First-principles data

When Cu_Pd in In4Ag2PdBa (#166) (1-in-4 replacement) is calculated with HSE06 hybrid DFT, the density of states within about 0.4 eV of the Fermi level is 0.346 states/eV per atom.

We ran HSE06 hybrid DFT on Si substituting for Ge (9-fold site) in Pd3Ni4Ge4 (Imm2) (1 in 12) and found that its density of states within about 0.4 eV of the Fermi level is 0.271 states/eV per atom.

We ran DFT (PBEsol) on Sb_Ge (site 1 of 11) in SnGe11 (#6) (1-in-44 replacement) (remark: doubtful) and found that its density of states within about 0.4 eV of the Fermi level is 0.111 states/eV per atom.

When a neutral Y vacancy (site 2 of 2) in YNiB4 (I4/mmm) (24-atom cell) is calculated with HSE06 hybrid DFT, the density of states within about 0.4 eV of the Fermi level is 0.174 states/eV per atom.

When Mn_Ti in Heusler AlCo2Ti (#225) (1-in-8 replacement) is calculated with DFT (PBEsol), the density of states within about 0.4 eV of the Fermi level is 0.539 states/eV per atom, the spin polarisation near the Fermi level is 44.14 %, the net spin moment of the cell is 10.9 μB and the largest spin moment on one atom is 2.898 μB.

When neutral V_Bi in BiBa2 (#139) (30-atom supercell) is calculated with DFT (PBEsol), the density of states within about 0.4 eV of the Fermi level is 0.909 states/eV per atom.

We ran GFN1-xTB (tight binding) on Al_Ti in TiS (#187) (1-in-18 replacement) and found that its density of states within about 0.4 eV of the Fermi level is 2.679 states/eV per atom.

We ran DFT (PBEsol) on neutral Sb_Ga (site 2 of 6) in AlGa6AsSb6 (#160) (42-atom supercell) and found that its density of states within about 0.4 eV of the Fermi level is 0.122 states/eV per atom.

When Zn2Rh4TiMg (#123) is calculated with GAM, the density of states within about 0.4 eV of the Fermi level is 0.444 states/eV per atom.

When neutral B_i in Cu2Ni (#164) (27-atom supercell) is calculated with DFT (PBEsol), the density of states within about 0.4 eV of the Fermi level is 0.604 states/eV per atom.

When Re_Pt (10-fold site) in Pt3Ge2 (#63) (dopant: Re, 8.33%) is calculated with DFT (PBEsol), the density of states within about 0.4 eV of the Fermi level is 0.426 states/eV per atom.

When Pd_Al in AlPt3 (#140) (1-in-8 replacement) is calculated with HSE06 hybrid DFT, the density of states within about 0.4 eV of the Fermi level is 0.570 states/eV per atom.

When Sn_Ge in CaGe2P2 (#166) (1-in-14 replacement) is calculated with rVV10, the density of states within about 0.4 eV of the Fermi level is 0.107 states/eV per atom.

We ran r2SCAN meta-GGA on Sn3GaSc2 (#141) and found that its density of states within about 0.4 eV of the Fermi level is 0.453 states/eV per atom.

When PdCo6Rh (#38) is calculated with r2SCAN meta-GGA, the density of states within about 0.4 eV of the Fermi level is 0.706 states/eV per atom, the spin polarisation near the Fermi level is -64.48 % and the largest spin moment on one atom is 2.058 μB.

When Au6CaSi2 (#123) is calculated with r2SCAN+SOC, the density of states within about 0.4 eV of the Fermi level is 0.291 states/eV per atom.